DFT results

compound; symmetry; system; functional; remark; result
α-Al₂O₃; -; point defect Cu(Al), charge -1, spin 1/2, about C1 symmetry, nucleus: Cu with 6 O at 1.92 to 2.16 Å, part of the defect and with the most spin; PBEsol on HSE06 geometries; "transition-metal guests' couplings missed their lab check; much of the isotropic part may be the PAW potential's error; the orbital term is left out, and may be large"; ⁶³Cu isotropic hyperfine constant -182 MHz
α-quartz SiO₂; -; nearest-neighbor C(Si)–Cuᵢ pair, charge +2, spin 1/2, about C1 symmetry, nucleus: Cu with 3 O at 1.80 to 2.14 Å and 1 Si at 2.61 Å, part of the defect and with the most spin; DD-PBE0 on HSE06 geometries; "transition-metal guests' couplings missed their lab check; much of the isotropic part may be the PAW potential's error; the orbital term is left out, and may be large"; ⁶³Cu isotropic hyperfine constant 404 MHz
diamond cubic Si; Fd3̄m, no. 227; nearest-neighbor Zn(Si)–Cuᵢ pair, charge 0, spin 1/2, about Cs symmetry, nucleus: Cu with 1 Zn at 2.32 Å and 7 Si at 2.52 to 2.89 Å, part of the defect, 2.53 Å from the atom with the most spin; HSE; "transition-metal guests' couplings missed their lab check; much of the isotropic part may be the PAW potential's error; the orbital term is left out, and may be large"; ⁶³Cu isotropic hyperfine constant -95.1 MHz
anatase TiO₂; I4₁/amd, no. 141; point defect Cu(Ti), charge +2, spin 5/2, about Cs symmetry, nucleus: Cu with 6 O at 1.93 to 2.01 Å, part of the defect and with the most spin; PBEsol on HSE06 geometries; "transition-metal guests' couplings missed their lab check; a lower, rearranged state exists; much of the isotropic part may be the PAW potential's error; the orbital term is left out, and may be large"; ⁶³Cu isotropic hyperfine constant -96.2 MHz
ordered Hf₀.₅Zr₀.₅O₂; Pc, no. 7; point defect Cu(Hf), polar orthorhombic phase, Hf and Zr in alternate (001) planes, charge 0, spin 3/2, about C1 symmetry, nucleus: Cu with 6 O at 1.96 to 2.17 Å, part of the defect and with the most spin; HSE; "transition-metal guests' couplings missed their lab check; a lower, rearranged state exists; much of the isotropic part may be the PAW potential's error; the orbital term is left out, and may be large"; ⁶³Cu isotropic hyperfine constant -210 MHz
rutile GeO2; P42/mnm; Cu on Ge's site, charge -1, spin 1, about D2h symmetry, nucleus: Cu with 6 O at 1.94 to 1.96 Å, part of the defect and with the most spin; r2SCAN on HSE06 geometries; "transition-metal guests' couplings missed their lab check; much of the isotropic part may be the PAW potential's error; the orbital term is left out, and may be large"; ⁶³Cu isotropic hyperfine constant -233 MHz
zincite (ZnO); -; nearest-neighbor Cu(Zn)–N(O) pair, charge 0, spin 1, about C1 symmetry, nucleus: Cu with 1 N at 1.82 Å and 3 O at 1.98 to 2.02 Å, part of the defect and with the most spin; PBEsol on HSE06 geometries; "transition-metal guests' couplings missed their lab check; much of the isotropic part may be the PAW potential's error; the orbital term is left out, and may be large"; ⁶³Cu isotropic hyperfine constant -3.43 MHz
wurtzite GaN; P6₃mc, no. 186; point defect Cu(Ga), charge +1, spin 3/2, about C3v symmetry, nucleus: Cu with 4 N at 1.96 Å, part of the defect and with the most spin; PBEsol on HSE06 geometries; "transition-metal guests' couplings missed their lab check; much of the isotropic part may be the PAW potential's error; the orbital term is left out, and may be large"; ⁶³Cu isotropic hyperfine constant -115 MHz
zinc-blende Si₀.₅Ge₀.₅; -; point defect Cuᵢ, an ordered alloy, charge 0, spin 1/2, about Td symmetry, nucleus: Cu with 4 Si at 2.45 Å and 6 Ge at 2.80 to 2.81 Å, part of the defect and with the most spin; HSE; "transition-metal guests' couplings missed their lab check; probably depends on the cell's size"; "⁶³Cu isotropic hyperfine constant 1723 MHz; ⁶³Cu anisotropic HFCC T with A∥ = A_iso + 2T 0.00 MHz"
bixbyite In₂O₃; -; point defect Cu(In), charge -1, spin 1/2, on the In site with 6 O at a mean 2.19 Å, about C2 symmetry, nucleus: Cu with 4 O at 1.99 to 2.17 Å, part of the defect and with the most spin; r2SCAN on HSE06 geometries; "transition-metal guests' couplings missed their lab check; much of the isotropic part may be the PAW potential's error; the orbital term is left out, and may be large"; ⁶³Cu isotropic hyperfine constant -299 MHz
tetragonal SrTiO3; I4/mcm; Cu on Ti's site, charge -1, spin 1, about C1 symmetry, nucleus: Cu with 6 O at 1.97 to 2.00 Å, part of the defect and with the most spin; DD-PBE0 on HSE06 geometries; "transition-metal guests' couplings missed their lab check; much of the isotropic part may be the PAW potential's error; some of the distortion may be the host's own; the orbital term is left out, and may be large"; ⁶³Cu isotropic hyperfine constant -255 MHz
C; Fd-3m; Cu on C's site, charge -2, spin 1/2, about Cs symmetry, nucleus: Cu with 6 C at 1.78 to 2.49 Å, part of the defect and with the most spin; DD-PBE0 on HSE06 geometries; "transition-metal guests' couplings missed their lab check; much of the isotropic part may be the PAW potential's error; the orbital term is left out, and may be large"; ⁶³Cu isotropic hyperfine constant -80.5 MHz
4H-SiC; P63mc; Cu on Si's site, 4H polytype, charge -2, spin 1/2, on the hexagonal site of Si, about Cs symmetry, nucleus: Cu with 4 C at 2.01 to 2.05 Å, part of the defect and with the most spin; HSE; "transition-metal guests' couplings missed their lab check; much of the isotropic part may be the PAW potential's error; the orbital term is left out, and may be large"; ⁶³Cu isotropic hyperfine constant -144 MHz